- triclinic CaAg11Zn (P-1), neutral V_Ag (next to 9 Ag, 2 Ca and 1 Zn), supercell size: 26 atoms: HSE density of states within about 0.4 eV of the Fermi level 0.271 states/eV per atom
- tetragonal Sr2MnFeO6 (P4/mmm), neutral B_i, supercell size: 40 atoms: OFR2 density of states within about 0.4 eV of the Fermi level 0.229 states/eV per atom, spin polarisation near the Fermi level -20.93 %, net spin moment of the cell 27.88 μB, largest spin moment on one atom 3.206 μB
- LaNiCuGa (R3m): HISS density of states within about 0.4 eV of the Fermi level 0.520 states/eV per atom
- cubic ScHf3N4 (Pm-3m): r²SCAN volume 11.4 Å³ per atom
- tetragonal MoWNi6Ga4 (I4/mmm): MACE-MPA-0 (machine-learned potential) volume 12.6 Å³ per atom
- AlGaN2 (P3m1), (11-20) surface, 4.7 Å film: WC theoretical smallest direct gap 1.603 eV
- hexagonal W6Co3NiAl6 (P-6): r²SCAN volume 14.3 Å³ per atom
- tetragonal Heusler FeRh2Sn (100) surface, slab thickness = 8.2 Å: SOGGA (remark: doubtful) spin polarisation near the Fermi level -39.25 %